When Ti4AuAsN2 in P-6m2 is calculated with DFT-LDA, the density of states within about 0.2 eV of the Fermi level is 0.485 states/eV per atom.

We ran PET-OMat-S (machine-learned potential) on Ru5CoNi2 in I4/mmm and found that its shear modulus (Hill average) is 129.2 GPa, its Young's modulus (Hill average) is 330.8 GPa, its elastic constant C11 is 432.1 GPa, its elastic constant C12 is 133.1 GPa, its elastic constant C13 is 191.7 GPa and its elastic constant C33 is 361.5 GPa.

When FeRh$_{2}$In in P4/mmm, no. 123 (ordering with P4/mmm symmetry, 67% of pairs unlike) is calculated with DFT (PBEsol), the density of states within about 0.4 eV of the Fermi level is 0.796 states/eV per atom, the spin polarisation near the Fermi level is -62.59 %, the largest spin moment on one atom is 3.192 μB, the magnetocrystalline anisotropy (positive for an easy axis) is -0.095 meV/atom, the magnetocrystalline anisotropy per volume (positive for an easy axis) is -1.042 MJ/m³ and the orbital moment of the most magnetic element is 0.096 μB.

We ran mBEEF on RuWO$_{4}$ in I4$_{1}$md, no. 109 and found that its mean electron effective mass is 0.94 electron masses.